Relaxed structures from a DFT study of Co substituting for Si at the (101) twin boundary in MnP-type NiSi

They can include metastable forms and reference structures, such as a clean host or a free molecule. Learned potentials proposed many of the starting structures, and made any amorphous part.

A periodic cell (CoNi112Si111, net moment 1.7 μB), relaxed in r2SCAN with the first 40 atoms held:
224
Lattice="6.6893 7.5588 0 -6.6893 7.5588 0 0 0 26.6576" pbc="T T T"
Si -4.18 5.128 0.208
Si 2.509 5.129 0.208
Si -0.836 4.463 0.3
Ni -2.244 6.385 0.345
Ni 0.572 6.385 0.345
Ni 4.445 6.385 0.345
Si -0.836 12.023 0.3
Ni 0.572 13.943 0.345
Ni -2.636 4.137 1.7
Ni 0.964 4.137 1.699
Ni -2.636 11.696 1.7
Ni 0.964 11.696 1.699
Si 0.841 1.821 1.822
Ni -4.182 7.773 1.778
Ni 2.507 7.773 1.778
Si -2.514 9.378 1.822
Si 0.841 9.38 1.822
Si 4.175 9.378 1.822
Ni -0.835 7.816 1.908
Ni 5.854 7.816 1.908
Ni -0.835 4.036 24.75
Ni -0.835 11.595 24.75
Si -2.514 5.599 24.836
Si 0.841 5.6 24.835
Si 4.175 5.599 24.836
Si 0.841 13.159 24.835
Ni 2.507 3.994 24.88
Ni 2.507 11.553 24.88
Ni -5.725 7.917 24.958
Ni -2.636 7.916 24.958
Ni 0.964 7.916 24.958
Ni 4.053 7.916 24.958
Ni -2.244 2.605 26.313
Ni 0.572 2.605 26.313
Ni -2.244 10.165 26.313
Ni 0.572 10.164 26.313
Si -0.836 8.243 26.357
Si 5.853 8.243 26.357
Si -4.18 8.908 26.449
Si 2.509 8.908 26.449
Si -2.507 6.303 2.584
Si 0.831 6.303 2.585
Si 4.182 6.304 2.585
Si 0.832 13.86 2.584
Si -0.836 4.367 3.193
Si -0.837 11.926 3.192
Si 2.507 4.406 3.315
Si 2.507 11.959 3.316
Si -4.183 8.86 3.828
Si 2.507 8.864 3.834
Si -0.838 1.303 3.884
Si -0.836 8.861 3.884
Ni -2.505 2.866 4.034
Ni 0.83 2.867 4.022
Ni -2.506 10.425 4.023
Ni 0.828 10.424 4.031
Ni -4.186 6.607 4.132
Ni -0.838 6.574 4.138
Ni 2.505 6.614 4.135
Ni -0.836 14.132 4.138
Ni -2.516 8.213 5.448
Ni -0.828 4.368 5.502
Ni 2.507 4.373 5.542
Ni -5.853 8.216 5.452
Ni 0.837 8.224 5.469
Ni 4.183 8.222 5.467
Ni -0.841 11.925 5.499
Ni 2.507 11.92 5.543
Si -2.507 5.945 5.673
Si 0.835 5.964 5.692
Si 4.183 5.956 5.679
Si 0.832 13.511 5.691
Si -2.496 2.866 6.307
Si 0.84 2.859 6.295
Si -2.509 10.415 6.288
Si 0.819 10.43 6.31
Si -0.822 0.942 7.047
Si -4.191 8.499 7.023
Si -0.846 8.501 7.033
Si 2.505 8.501 7.039
Si -4.189 5.404 7.641
Si -0.842 5.399 7.63
Si 2.509 5.419 7.646
Si -0.85 12.95 7.631
Ni -5.869 6.972 7.81
Ni -2.512 6.983 7.766
Ni 0.826 6.996 7.819
Ni 4.181 6.994 7.787
Ni -0.813 3.137 7.878
Ni 2.521 3.153 7.859
Ni -0.875 10.696 7.881
Ni 2.506 10.7 7.875
Ni -2.512 4.735 9.184
Ni 0.832 4.82 9.173
Ni 4.179 4.763 9.199
Ni 0.83 12.343 9.199
Ni -0.791 0.948 9.318
Ni -4.18 8.477 9.255
Ni -0.862 8.504 9.302
Ni 2.486 8.499 9.306
Si 0.911 2.54 9.473
Si 4.183 10.044 9.484
Si 0.809 10.054 9.452
Si -2.573 10.065 9.574
Si -2.512 6.95 9.989
Si 4.193 6.973 10.019
Si -5.782 6.971 10.109
Si 0.817 7.015 10.14
Si 2.49 5.064 10.75
Si -4.184 5.024 10.751
Si -0.852 5.075 10.75
Si -0.84 12.618 10.77
Ni 0.784 3.665 11.398
Ni 0.801 11.096 11.424
Si -0.964 2.024 11.513
Co -5.565 8.817 11.503
Si -0.938 9.558 11.51
Si 2.486 9.551 11.507
Ni -2.528 3.602 11.556
Ni -0.994 7.227 11.632
Ni 2.636 7.236 11.629
Ni 5.735 7.215 11.641
Ni -2.529 11.23 11.566
Ni -3.916 7.105 11.678
Ni -0.556 4.995 13.016
Ni 2.244 4.983 12.988
Si -5.773 6.889 13.036
Si 0.831 6.912 13.009
Ni 2.253 12.467 13.003
Ni -0.506 12.56 13.015
Si 4.2 6.178 13.098
Si -2.492 6.154 13.164
Si -2.544 9.96 13.469
Si 0.894 3.093 13.555
Si 4.183 10.008 13.553
Si 0.818 10.654 13.634
Ni -0.547 1.194 13.656
Ni -4.431 8.749 13.716
Ni -0.57 8.748 13.671
Ni 2.244 8.752 13.673
Ni -0.917 3.421 15.019
Ni 2.648 3.429 15.03
Ni -0.992 10.972 15.014
Ni 2.623 10.969 15.043
Si 2.522 5.748 15.146
Ni -2.526 7.344 15.118
Ni 4.197 7.351 15.085
Si -4.188 5.729 15.157
Si -0.837 5.749 15.17
Ni -5.867 7.287 15.249
Ni 0.842 7.31 15.23
Si -0.857 13.285 15.176
Si -0.816 1.262 15.9
Si -4.187 8.816 15.922
Si -0.839 8.813 15.905
Si 2.51 8.811 15.916
Si 0.854 3.189 16.522
Si 0.819 10.747 16.52
Si -2.488 3.161 16.627
Si -2.51 10.713 16.646
Si -2.507 6.255 17.161
Si 0.842 6.269 17.211
Si 4.184 6.268 17.155
Si 0.832 13.81 17.226
Ni -0.82 4.697 17.353
Ni 2.506 4.702 17.354
Ni -0.838 12.248 17.366
Ni 2.506 12.248 17.355
Ni 0.836 0.983 17.477
Ni -2.507 8.51 17.468
Ni 4.196 8.516 17.456
Ni 0.832 8.55 17.47
Ni 0.838 3.196 18.832
Ni -4.175 6.904 18.787
Ni -0.841 6.908 18.791
Ni 2.518 6.916 18.785
Ni 5.846 6.906 18.796
Ni 0.832 10.755 18.831
Ni -2.5 3.197 18.863
Ni -2.511 10.755 18.876
Si -0.833 1.608 19.024
Si -4.182 9.17 19.014
Si -0.838 9.168 19.024
Si 2.511 9.18 19.001
Si -0.829 4.704 19.626
Si 2.507 4.711 19.622
Si -0.836 12.26 19.634
Si 2.509 12.262 19.622
Si -5.855 6.634 20.359
Si -2.505 6.629 20.363
Si 0.836 6.636 20.356
Si 4.182 6.629 20.365
Si 0.839 2.171 20.966
Si -2.508 9.722 20.98
Si 0.836 9.73 20.962
Si 4.185 9.724 20.973
Ni -4.18 8.138 21.117
Ni 2.51 8.145 21.111
Ni -2.511 4.428 21.2
Ni 0.844 4.433 21.197
Ni -0.833 8.142 21.156
Ni 5.856 8.142 21.156
Ni -2.516 11.988 21.205
Ni 0.844 11.989 21.197
Ni -0.835 2.791 22.518
Ni -4.183 10.386 22.526
Ni -0.835 10.35 22.518
Ni 2.508 10.386 22.522
Ni -5.859 6.642 22.631
Ni -2.503 6.641 22.631
Ni 0.831 6.643 22.629
Ni 4.185 6.643 22.631
Si -4.18 5.079 22.827
Si -0.835 5.078 22.772
Si 2.507 5.08 22.829
Si -0.836 12.637 22.772
Si -4.181 8.18 23.343
Si 2.508 8.181 23.341
Si -0.836 8.145 23.464
Si 5.853 8.145 23.464
Si 0.832 2.522 24.073
Si -2.506 10.082 24.073
Si 0.833 10.081 24.073
Si 4.184 10.082 24.073

A periodic cell (CoNi112Si111, net moment 1.7 μB), relaxed in r2SCAN with the first 40 atoms held:
224
Lattice="6.6893 7.5588 0 -6.6893 7.5588 0 0 0 26.6576" pbc="T T T"
Si -4.18 5.128 0.208
Si 2.509 5.129 0.208
Si -0.836 4.463 0.3
Ni -2.244 6.385 0.345
Ni 0.572 6.385 0.345
Ni 4.445 6.385 0.345
Si -0.836 12.023 0.3
Ni 0.572 13.943 0.345
Ni -2.636 4.137 1.7
Ni 0.964 4.137 1.699
Ni -2.636 11.696 1.7
Ni 0.964 11.696 1.699
Si 0.841 1.821 1.822
Ni -4.182 7.773 1.778
Ni 2.507 7.773 1.778
Si -2.514 9.378 1.822
Si 0.841 9.38 1.822
Si 4.175 9.378 1.822
Ni -0.835 7.816 1.908
Ni 5.854 7.816 1.908
Ni -0.835 4.036 24.75
Ni -0.835 11.595 24.75
Si -2.514 5.599 24.836
Si 0.841 5.6 24.835
Si 4.175 5.599 24.836
Si 0.841 13.159 24.835
Ni 2.507 3.994 24.88
Ni 2.507 11.553 24.88
Ni -5.725 7.917 24.958
Ni -2.636 7.916 24.958
Ni 0.964 7.916 24.958
Ni 4.053 7.916 24.958
Ni -2.244 2.605 26.313
Ni 0.572 2.605 26.313
Ni -2.244 10.165 26.313
Ni 0.572 10.164 26.313
Si -0.836 8.243 26.357
Si 5.853 8.243 26.357
Si -4.18 8.908 26.449
Si 2.509 8.908 26.449
Si -2.505 6.303 2.585
Si 0.832 6.301 2.584
Si 4.184 6.303 2.585
Si 0.832 13.862 2.585
Si -0.836 4.365 3.195
Si -0.836 11.928 3.194
Si 2.509 4.403 3.314
Si 2.507 11.961 3.316
Si -4.182 8.861 3.828
Si 2.509 8.863 3.828
Si -0.836 1.303 3.89
Si -0.835 8.859 3.884
Ni -2.505 2.865 4.034
Ni 0.831 2.865 4.031
Ni -2.503 10.425 4.023
Ni 0.829 10.426 4.023
Ni -4.182 6.61 4.132
Ni -0.834 6.571 4.138
Ni 2.507 6.609 4.132
Ni -0.836 14.136 4.141
Ni -2.511 8.213 5.448
Ni -0.833 4.362 5.503
Ni 2.516 4.364 5.54
Ni -5.841 8.224 5.468
Ni 0.85 8.216 5.452
Ni 4.169 8.223 5.467
Ni -0.833 11.931 5.502
Ni 2.502 11.925 5.544
Si -2.507 5.945 5.674
Si 0.841 5.952 5.69
Si 4.182 5.956 5.679
Si 0.837 13.522 5.693
Si -2.516 2.866 6.307
Si 0.847 2.87 6.31
Si -2.504 10.413 6.288
Si 0.827 10.418 6.295
Si -4.17 8.506 7.038
Si -0.825 8.491 7.017
Si 5.857 8.495 7.035
Si 2.495 8.507 7.053
Si -4.179 5.407 7.645
Si -0.83 5.396 7.627
Si 2.52 5.398 7.643
Si -0.84 12.969 7.633
Ni -5.849 6.995 7.82
Ni -2.506 6.982 7.767
Ni 0.847 6.972 7.809
Ni 4.179 6.993 7.787
Ni -0.836 3.138 7.87
Ni 2.546 3.139 7.885
Ni -0.852 10.709 7.854
Ni 2.483 10.699 7.883
Ni -2.5 4.735 9.184
Ni 0.841 4.784 9.199
Ni 4.187 4.763 9.2
Ni 0.837 12.378 9.174
Ni -0.814 0.94 9.306
Ni -4.153 8.504 9.302
Ni -0.836 8.476 9.254
Ni 2.463 8.507 9.319
Si 0.863 2.495 9.453
Si 4.179 10.045 9.484
Si 0.759 10.099 9.473
Si -2.443 10.063 9.575
Si -2.503 6.95 9.989
Si 4.17 6.973 10.019
Si -5.835 7.015 10.141
Si 0.765 6.97 10.108
Si -4.164 5.074 10.75
Si -0.832 5.024 10.752
Si 2.514 5.057 10.77
Si -0.818 12.624 10.751
Ni 0.87 3.536 11.424
Ni 0.887 11.223 11.399
Si -0.816 1.991 11.507
Co 0.549 8.815 11.499
Si -4.081 9.558 11.511
Si 2.636 9.584 11.515
Ni -2.488 3.602 11.557
Ni -4.023 7.226 11.632
Ni 2.626 7.214 11.641
Ni 5.725 7.236 11.63
Ni -2.487 11.228 11.566
Ni -1.1 7.106 11.679
Ni -0.579 4.909 13.004
Ni 2.179 5.002 13.014
Si -5.846 6.912 13.009
Si 0.757 6.889 13.037
Ni -0.571 12.543 12.989
Ni 2.229 12.553 13.015
Si 4.162 6.179 13.099
Si -2.524 6.152 13.163
Si -2.472 9.956 13.468
Si 0.856 3.096 13.634
Si 4.18 10.008 13.555
Si 0.779 10.653 13.557
Ni -0.571 1.193 13.673
Ni -4.449 8.749 13.671
Ni -0.583 8.75 13.715
Ni 2.219 8.753 13.657
Ni -0.95 3.412 15.043
Ni 2.666 3.412 15.015
Ni -0.976 10.989 15.029
Ni 2.589 10.98 15.021
Ni -2.492 7.345 15.116
Ni 4.163 7.351 15.086
Si -0.852 13.308 15.147
Si -4.182 5.749 15.17
Si -0.83 5.73 15.158
Si 2.527 5.725 15.176
Ni -5.859 7.31 15.23
Ni 0.85 7.288 15.25
Si -0.837 1.253 15.915
Si -4.176 8.812 15.906
Si -0.829 8.817 15.921
Si 2.49 8.821 15.901
Si 0.853 3.188 16.52
Si 0.817 10.749 16.523
Si -2.526 3.161 16.626
Si -2.505 10.713 16.647
Si -2.509 6.256 17.161
Si 0.84 6.251 17.227
Si 4.178 6.269 17.155
Si 0.83 13.828 17.211
Ni -0.832 4.69 17.355
Ni 2.512 4.689 17.366
Ni -0.834 12.261 17.354
Ni 2.494 12.257 17.353
Ni 0.839 0.992 17.47
Ni -2.505 8.51 17.468
Ni 0.835 8.542 17.477
Ni 4.17 8.517 17.456
Ni 0.835 3.197 18.831
Ni -4.177 6.911 18.786
Ni -0.843 6.901 18.791
Ni 2.514 6.91 18.792
Ni 5.843 6.913 18.789
Ni 0.829 10.756 18.832
Ni -2.517 3.198 18.863
Ni -2.506 10.755 18.876
Si -0.841 1.614 19.013
Si -4.182 9.176 19.01
Si -0.836 9.163 19.027
Si 2.503 9.175 19.01
Si -0.837 4.698 19.627
Si 2.508 4.708 19.63
Si -0.835 12.265 19.627
Si 2.502 12.269 19.622
Si -5.859 6.637 20.356
Si -2.508 6.63 20.363
Si 0.831 6.634 20.359
Si 4.184 6.63 20.364
Si 0.835 2.172 20.962
Si -2.506 9.722 20.98
Si 0.834 9.731 20.966
Si 4.18 9.725 20.973
Ni -4.183 8.141 21.114
Ni 2.508 8.141 21.115
Ni -2.517 4.429 21.2
Ni 0.84 4.431 21.197
Ni -0.835 8.14 21.159
Ni 5.853 8.146 21.152
Ni -2.512 11.988 21.205
Ni 0.841 11.992 21.197
Ni -0.838 2.792 22.516
Ni -4.184 10.386 22.524
Ni -0.836 10.351 22.52
Ni 2.505 10.386 22.523
Ni -5.86 6.644 22.629
Ni -2.505 6.642 22.631
Ni 0.829 6.642 22.631
Ni 4.185 6.643 22.631
Si -4.183 5.079 22.828
Si -0.838 5.078 22.772
Si 2.507 5.079 22.828
Si -0.836 12.638 22.774
Si -4.182 8.18 23.342
Si 2.507 8.18 23.342
Si -0.836 8.145 23.465
Si 5.852 8.146 23.462
Si 0.831 2.522 24.072
Si -2.506 10.082 24.073
Si 0.832 10.08 24.073
Si 4.182 10.082 24.073

A periodic cell (CoNi112Si111, net moment 1.6 μB), relaxed in r2SCAN with the first 40 atoms held:
224
Lattice="6.6893 7.5588 0 -6.6893 7.5588 0 0 0 26.6576" pbc="T T T"
Si -4.18 5.128 0.208
Si 2.509 5.129 0.208
Si -0.836 4.463 0.3
Ni -2.244 6.385 0.345
Ni 0.572 6.385 0.345
Ni 4.445 6.385 0.345
Si -0.836 12.023 0.3
Ni 0.572 13.943 0.345
Ni -2.636 4.137 1.7
Ni 0.964 4.137 1.699
Ni -2.636 11.696 1.7
Ni 0.964 11.696 1.699
Si 0.841 1.821 1.822
Ni -4.182 7.773 1.778
Ni 2.507 7.773 1.778
Si -2.514 9.378 1.822
Si 0.841 9.38 1.822
Si 4.175 9.378 1.822
Ni -0.835 7.816 1.908
Ni 5.854 7.816 1.908
Ni -0.835 4.036 24.75
Ni -0.835 11.595 24.75
Si -2.514 5.599 24.836
Si 0.841 5.6 24.835
Si 4.175 5.599 24.836
Si 0.841 13.159 24.835
Ni 2.507 3.994 24.88
Ni 2.507 11.553 24.88
Ni -5.725 7.917 24.958
Ni -2.636 7.916 24.958
Ni 0.964 7.916 24.958
Ni 4.053 7.916 24.958
Ni -2.244 2.605 26.313
Ni 0.572 2.605 26.313
Ni -2.244 10.165 26.313
Ni 0.572 10.164 26.313
Si -0.836 8.243 26.357
Si 5.853 8.243 26.357
Si -4.18 8.908 26.449
Si 2.509 8.908 26.449
Si -2.504 6.304 2.587
Si 0.832 6.302 2.585
Si 4.181 6.304 2.587
Si 0.832 13.862 2.588
Si -0.835 4.371 3.199
Si -0.837 11.928 3.196
Si 2.506 4.405 3.319
Si 2.508 11.963 3.316
Si -4.182 8.86 3.833
Si 2.506 8.863 3.829
Si -0.838 1.299 3.889
Si -0.835 8.862 3.884
Ni -2.502 2.867 4.023
Ni 0.829 2.866 4.026
Ni -2.507 10.425 4.023
Ni 0.83 10.431 4.022
Ni -4.181 6.608 4.138
Ni -0.832 6.574 4.143
Ni 2.502 6.61 4.137
Ni -0.839 14.13 4.144
Ni -0.826 4.375 5.508
Ni 2.499 4.376 5.548
Ni -5.847 8.217 5.462
Ni -2.504 8.211 5.455
Ni 0.844 8.23 5.45
Ni 4.166 8.211 5.455
Ni -0.835 11.933 5.506
Ni 2.509 11.933 5.545
Si -2.498 5.948 5.691
Si 4.174 5.948 5.691
Si 0.836 5.977 5.716
Si 0.836 13.519 5.701
Si -2.512 2.851 6.286
Si 0.833 2.863 6.301
Si -2.502 10.411 6.286
Si 0.833 10.422 6.296
Si -4.18 8.495 7.031
Si 5.853 8.489 7.026
Si -0.821 8.487 7.053
Si 2.494 8.49 7.059
Si -0.843 12.957 7.647
Si -4.178 5.404 7.66
Si -0.813 5.414 7.666
Si 2.48 5.421 7.68
Ni -0.855 3.135 7.847
Ni -5.856 6.974 7.835
Ni -2.512 6.985 7.787
Ni 0.832 6.986 7.816
Ni 4.182 6.984 7.788
Ni 2.524 3.138 7.852
Ni -0.849 10.706 7.85
Ni 2.519 10.708 7.855
Ni 0.833 4.731 9.152
Ni -2.481 4.754 9.199
Ni 4.158 4.755 9.199
Ni 0.835 12.296 9.192
Ni -0.812 0.917 9.305
Ni -4.204 8.476 9.305
Ni -0.94 8.509 9.311
Ni 2.613 8.509 9.312
Si 0.835 2.497 9.419
Si 0.835 9.969 9.358
Si -2.558 10.08 9.485
Si 4.23 10.079 9.486
Si -2.502 6.934 10.023
Si 4.174 6.934 10.023
Si -5.854 6.95 10.153
Si -4.181 4.998 10.745
Si -0.732 5.216 10.714
Si 2.403 5.215 10.713
Si -0.835 12.557 10.746
Co 0.836 8.448 11.174
Ni 0.834 3.564 11.396
Ni 0.836 11.037 11.414
Si -0.795 1.958 11.508
Si -4.224 9.518 11.508
Si -1.045 9.587 11.496
Si 2.716 9.589 11.498
Ni -2.391 3.635 11.567
Ni -4.043 7.189 11.639
Ni 5.713 7.189 11.641
Ni -2.625 11.194 11.566
Ni -1.18 7.221 11.777
Ni 2.852 7.221 11.777
Ni -0.538 4.963 12.983
Ni 2.21 4.962 12.983
Si -5.853 6.884 13.017
Si 0.836 6.882 12.961
Ni -0.528 12.494 12.986
Ni 2.199 12.494 12.986
Si -2.548 6.062 13.148
Si 4.218 6.062 13.148
Si -2.537 9.961 13.539
Si 4.21 9.96 13.54
Si 0.836 3.1 13.61
Ni -0.556 8.782 13.65
Ni -0.544 1.174 13.68
Ni -4.473 8.734 13.68
Ni 2.229 8.781 13.65
Si 0.836 10.688 13.664
Ni -0.96 3.417 15.025
Ni 2.633 3.415 15.026
Ni -0.98 10.981 15.029
Ni 2.651 10.981 15.03
Ni -2.509 7.33 15.083
Ni 4.179 7.331 15.083
Si -4.184 5.735 15.156
Si -0.836 5.732 15.153
Si 2.507 5.732 15.153
Ni -5.854 7.29 15.24
Ni 0.836 7.304 15.195
Si -0.836 13.294 15.157
Si -0.835 1.247 15.914
Si -4.181 8.804 15.915
Si -0.831 8.81 15.891
Si 2.504 8.809 15.892
Si 0.836 3.184 16.522
Si 0.835 10.752 16.515
Si -2.501 3.154 16.645
Si -2.514 10.712 16.645
Si -2.5 6.26 17.152
Si 0.836 6.267 17.191
Si 4.173 6.26 17.152
Si 0.836 13.814 17.223
Ni -0.824 4.695 17.353
Ni 2.498 4.695 17.352
Ni -0.838 12.254 17.351
Ni 2.51 12.254 17.351
Ni 0.835 0.983 17.468
Ni -2.498 8.508 17.456
Ni 0.835 8.546 17.454
Ni 4.175 8.508 17.455
Ni 0.834 3.192 18.829
Ni -4.17 6.909 18.781
Ni -0.837 6.907 18.784
Ni 2.508 6.911 18.779
Ni 5.841 6.906 18.785
Ni 0.833 10.756 18.823
Ni -2.509 3.198 18.871
Ni -2.509 10.756 18.871
Si -0.839 1.606 19.019
Si -4.18 9.172 19.005
Si -0.834 9.167 19.018
Si 2.503 9.175 19.005
Si -0.831 4.702 19.626
Si 2.504 4.708 19.621
Si -0.835 12.261 19.625
Si 2.507 12.267 19.62
Si -5.857 6.637 20.352
Si -2.502 6.63 20.359
Si 0.833 6.634 20.357
Si 4.179 6.63 20.359
Si 0.836 2.169 20.962
Si -2.507 9.722 20.975
Si 0.836 9.732 20.96
Si 4.182 9.722 20.975
Ni -4.18 8.139 21.111
Ni 2.507 8.141 21.111
Ni -2.513 4.429 21.198
Ni 0.842 4.43 21.196
Ni -0.833 8.142 21.152
Ni 5.854 8.141 21.152
Ni -2.515 11.987 21.199
Ni 0.842 11.992 21.193
Ni -0.836 2.791 22.517
Ni -4.183 10.385 22.523
Ni -0.836 10.351 22.516
Ni 2.506 10.387 22.522
Ni -5.86 6.642 22.627
Ni -2.503 6.641 22.628
Ni 0.83 6.642 22.629
Ni 4.184 6.641 22.628
Si -4.182 5.08 22.827
Si -0.836 5.077 22.771
Si 2.507 5.078 22.828
Si -0.837 12.637 22.771
Si -4.181 8.179 23.34
Si 2.507 8.18 23.34
Si -0.836 8.145 23.462
Si 5.853 8.145 23.462
Si 0.832 2.521 24.072
Si -2.506 10.081 24.072
Si 0.832 10.08 24.072
Si 4.183 10.082 24.072

A periodic cell (CoNi112Si111, net moment 1.7 μB), relaxed in r2SCAN with the first 40 atoms held:
224
Lattice="6.6893 7.5588 0 -6.6893 7.5588 0 0 0 26.6576" pbc="T T T"
Si -4.18 5.128 0.208
Si 2.509 5.129 0.208
Si -0.836 4.463 0.3
Ni -2.244 6.385 0.345
Ni 0.572 6.385 0.345
Ni 4.445 6.385 0.345
Si -0.836 12.023 0.3
Ni 0.572 13.943 0.345
Ni -2.636 4.137 1.7
Ni 0.964 4.137 1.699
Ni -2.636 11.696 1.7
Ni 0.964 11.696 1.699
Si 0.841 1.821 1.822
Ni -4.182 7.773 1.778
Ni 2.507 7.773 1.778
Si -2.514 9.378 1.822
Si 0.841 9.38 1.822
Si 4.175 9.378 1.822
Ni -0.835 7.816 1.908
Ni 5.854 7.816 1.908
Ni -0.835 4.036 24.75
Ni -0.835 11.595 24.75
Si -2.514 5.599 24.836
Si 0.841 5.6 24.835
Si 4.175 5.599 24.836
Si 0.841 13.159 24.835
Ni 2.507 3.994 24.88
Ni 2.507 11.553 24.88
Ni -5.725 7.917 24.958
Ni -2.636 7.916 24.958
Ni 0.964 7.916 24.958
Ni 4.053 7.916 24.958
Ni -2.244 2.605 26.313
Ni 0.572 2.605 26.313
Ni -2.244 10.165 26.313
Ni 0.572 10.164 26.313
Si -0.836 8.243 26.357
Si 5.853 8.243 26.357
Si -4.18 8.908 26.449
Si 2.509 8.908 26.449
Si -2.507 6.304 2.585
Si 0.835 6.302 2.585
Si 4.183 6.302 2.584
Si 0.828 13.86 2.585
Si -0.835 4.368 3.191
Si -0.838 11.925 3.196
Si 2.509 4.402 3.317
Si 2.506 11.962 3.313
Si -4.184 8.859 3.829
Si 2.508 8.86 3.827
Si -0.838 1.301 3.883
Si -0.835 8.859 3.885
Ni -2.505 2.866 4.021
Ni 0.83 2.865 4.024
Ni -2.506 10.422 4.027
Ni 0.83 10.424 4.023
Ni -4.187 6.607 4.134
Ni -0.832 6.571 4.138
Ni 2.51 6.607 4.135
Ni -0.84 14.13 4.141
Ni 4.176 8.208 5.449
Ni -0.831 4.366 5.499
Ni 2.51 4.365 5.546
Ni -5.854 8.211 5.456
Ni -2.513 8.211 5.451
Ni 0.849 8.211 5.456
Ni -0.836 11.924 5.505
Ni 2.505 11.925 5.54
Si -2.507 5.944 5.673
Si 4.183 5.949 5.698
Si 0.841 5.952 5.696
Si 0.83 13.511 5.696
Si -2.507 2.851 6.285
Si 0.832 2.857 6.295
Si -2.507 10.412 6.293
Si 0.834 10.416 6.295
Si -4.189 8.491 7.024
Si -0.827 8.484 7.019
Si 2.515 8.488 7.03
Si 5.846 8.483 7.025
Si -4.192 5.401 7.648
Si -0.83 5.394 7.634
Si 2.515 5.396 7.664
Si -0.846 12.948 7.651
Ni -5.864 6.98 7.823
Ni -2.51 6.984 7.764
Ni 0.841 6.979 7.822
Ni 4.18 6.973 7.822
Ni -0.848 3.135 7.853
Ni 2.512 3.131 7.864
Ni -0.842 10.686 7.859
Ni 2.516 10.697 7.857
Ni -2.507 4.738 9.178
Ni 4.183 4.745 9.209
Ni 0.846 4.783 9.195
Ni 0.823 12.342 9.195
Ni -4.192 8.488 9.286
Ni -0.824 8.487 9.286
Ni 2.513 8.474 9.284
Ni 5.849 8.474 9.285
Si 0.823 2.486 9.426
Si 0.848 10.045 9.426
Si -2.508 10.048 9.491
Si 4.181 10.042 9.478
Si -2.508 6.953 9.982
Si 4.181 6.94 10.092
Si -5.847 6.985 10.133
Si 0.827 6.984 10.132
Si -4.169 5.06 10.734
Si -0.849 5.06 10.735
Si 2.503 5.056 10.825
Si -0.83 12.615 10.826
Ni 0.772 3.52 11.395
Ni 0.898 11.079 11.395
Si -0.861 1.935 11.488
Ni -2.51 3.55 11.54
Si 2.529 9.493 11.488
Si -4.19 9.554 11.497
Si -0.83 9.554 11.497
Ni -2.509 11.147 11.502
Ni -4.024 7.237 11.609
Ni -0.994 7.237 11.61
Ni 2.552 7.211 11.62
Ni 5.808 7.212 11.622
Ni -4.384 4.964 12.977
Ni -0.633 4.963 12.978
Ni 1.962 4.968 13.013
Si -5.798 6.922 13.018
Si 0.781 6.921 13.019
Ni -0.288 12.528 13.014
Si -2.509 6.304 13.141
Si 4.181 9.898 13.504
Si -2.509 10.169 13.534
Si 0.783 3.073 13.611
Si 0.889 10.632 13.611
Ni -0.549 1.167 13.669
Co 4.18 5.027 13.749
Ni 2.22 8.725 13.669
Ni -4.392 8.777 13.673
Ni -0.625 8.776 13.673
Ni -1.015 3.408 15.019
Ni 2.561 3.461 15.049
Ni -0.889 11.021 15.047
Ni 2.687 10.967 15.02
Si 2.484 5.777 15.146
Ni 4.18 7.308 15.109
Ni -2.509 7.367 15.147
Si -0.815 13.336 15.147
Si -4.152 5.732 15.15
Si -0.868 5.733 15.15
Ni -5.809 7.325 15.235
Ni 0.791 7.325 15.235
Si -0.847 1.232 15.903
Si 2.519 8.791 15.904
Si -4.18 8.861 15.915
Si -0.837 8.862 15.914
Si 0.791 3.202 16.526
Si 0.88 10.76 16.526
Si -2.507 10.767 16.62
Si -2.508 3.139 16.665
Si -2.508 6.28 17.176
Si 0.821 6.274 17.209
Si 4.181 6.26 17.162
Si 0.851 13.833 17.209
Ni -0.841 4.701 17.366
Ni 2.481 4.713 17.358
Ni -0.807 12.272 17.358
Ni 2.514 12.261 17.366
Ni 0.835 1.001 17.468
Ni -2.507 8.544 17.462
Ni 4.183 8.505 17.479
Ni 0.835 8.56 17.467
Ni 0.824 3.205 18.837
Ni -4.174 6.924 18.791
Ni -0.845 6.921 18.795
Ni 2.51 6.915 18.789
Ni 5.851 6.912 18.794
Ni 0.843 10.763 18.836
Ni -2.509 3.209 18.888
Ni -2.509 10.769 18.863
Si -0.839 1.611 19.026
Si -4.185 9.191 19.007
Si -0.835 9.183 19.02
Si 2.508 9.178 19.012
Si -0.834 4.716 19.636
Si 2.503 4.713 19.623
Si -0.83 12.267 19.628
Si 2.507 12.28 19.631
Si -5.856 6.642 20.361
Si -2.506 6.641 20.367
Si 0.833 6.642 20.361
Si 4.183 6.635 20.36
Si 0.835 2.177 20.965
Si -2.507 9.732 20.973
Si 0.837 9.736 20.965
Si 4.182 9.726 20.982
Ni -4.181 8.15 21.114
Ni 2.508 8.144 21.117
Ni -2.514 4.436 21.205
Ni 0.841 4.437 21.2
Ni 5.855 8.145 21.159
Ni -0.834 8.15 21.154
Ni -2.514 11.993 21.2
Ni 0.843 11.996 21.2
Ni -0.836 2.795 22.519
Ni -4.183 10.389 22.524
Ni -0.837 10.354 22.518
Ni 2.506 10.389 22.525
Ni -5.859 6.645 22.632
Ni -2.505 6.645 22.632
Ni 0.83 6.646 22.632
Ni 4.185 6.644 22.63
Si -4.183 5.082 22.83
Si -0.836 5.082 22.775
Si 2.508 5.082 22.828
Si -0.837 12.64 22.773
Si -4.181 8.183 23.342
Si 2.508 8.182 23.344
Si -0.837 8.147 23.463
Si 5.853 8.147 23.465
Si 0.833 2.523 24.073
Si -2.506 10.083 24.073
Si 0.831 10.081 24.073
Si 4.183 10.083 24.074
